Calculated properties

With rev-vdW-DF2, we obtain for CH$_{3}$CCHC(CH$_{3}$)O adsorbate on RuAl(100), Al-terminated a net charge of the adsorbed species by Bader analysis of -2.16 e, a work function change upon adsorption at one adsorbate per 1.07 nm² of 0.42 eV and a wavenumber of the stiffest harmonic adsorbate mode of 3023 1/cm.